First-principles data

## BaPt2As [No. 122], (110) surface, 5.5-Å-thick slab
r2SCAN meta-GGA results
surface energy: 0.93 J/m2

## Sc5SbSe5 [No. 12], (100) surface, 11.5-Å-thick slab
MACE-MPA-0 (machine-learned potential) results
surface energy: 1.05 J/m2

## Pd3Ag2Sn [No. 65], (010) surface, 12.3-Å-thick slab
vdW-DF results
remark: doubtful: it includes the strain energy of another functional's geometry
surface energy: 1.00 J/m2

## Ta2Ni3Al [No. 194], (10-10) surface, 8.4-Å-thick slab
MACE-MPA-0 (machine-learned potential) results
surface energy: 2.56 J/m2

## La2RhAl4Ge2 [No. 139], (100) surface, 4.3-Å-thick slab
PET-OMAD-S (machine-learned potential) results
surface energy: 1.21 J/m2

## La2PdZn [No. 11], (010) surface, 9.2-Å-thick slab
HSE06 hybrid DFT results
remark: doubtful: it includes the strain energy of another functional's geometry
surface energy: 0.85 J/m2

## Ti3MoCo2 [No. 123], (101) surface, 5.7-Å-thick slab
r2SCAN meta-GGA results
surface energy: 2.74 J/m2

## Ce2Pd2In [No. 127], (100) surface, 3.8-Å-thick slab
PBEsol+SOC results
surface energy: 1.42 J/m2